| compound | system | method | remark | solute binding energy relative to a substitutional site in bulk Rh, negative if bound [eV] |
|---|---|---|---|---|
| fcc Rh Σ9 (221)[1-10] symmetrical tilt grain boundary with Zn impurity | substituting on the most open Rh site, one solute atom per 0.87 nm² | r2SCAN | this method missed its lab check | -0.06 |